1. H-terminated Si(100)-(2×1) (one H per dimer atom) after addition of 0.8 HCl per nm², recoil ejection of SiH2 from the surface, SiH₂ recoiling as a unit along the outward normal, bound to the surface by 2 Si–Si bonds, its Si initially 1.78 Å below the uppermost atom, 1.18 nm² supercell at 0 K: r2SCAN meta-GGA (remark: Bader's method divides the host's own bonds unreliably) Bader charge on the kicked Si atom before the kick 1.26 e, mean Bader charge ⟨q_Si⟩ of its bonding partners before the recoil 0.01 e